First-principles data

formula	space group	case	functional	remark	atomic spin population (Voronoi partitioning) [electrons]
4H-SiC	P63mc	B on C's site next to Ge on Si's site, 4H polytype, charge 0, spin 1/2, on the hexagonal site of Si and the quasi-cubic site of C, about C1 symmetry, nucleus: C with 4 Si at 1.89 Å, 6.2 Å from the atom with the most spin	r2SCAN on HSE06 geometries	-	0.061
monoclinic hafnium(IV) oxide	-	Ta incorporated on the Hf sublattice next to Al incorporated on the Hf sublattice, charge +1, spin 1/2, about C1 symmetry, nucleus: Al with 6 O at 1.84 to 2.10 Å, part of the defect, 2.08 Å from the atom with the most spin	PBEsol on HSE06 geometries	a lower, rearranged state exists	-0.006
elemental silicon (Si)	-	S substitutional next to a Pt substitutional, charge -1, spin 1/2, about Cs symmetry, nucleus: Si with 4 Si at 2.36 to 2.37 Å, 5.96 Å from the atom with the most spin, mean of 2 alike	PBEsol on HSE06 geometries	this charge is never the stable one	0.029
hafnium zirconate (HfZrO4)	Pc	Mg incorporated on the Hf sublattice next to La incorporated on the Hf sublattice, polar orthorhombic phase, Hf and Zr in alternate (001) planes, charge 0, spin 1/2, about C1 symmetry, nucleus: Hf with 8 O at 2.04 to 2.58 Å, 2.58 Å from the atom with the most spin	r2SCAN on HSE06 geometries	a lower, rearranged state exists	-0.009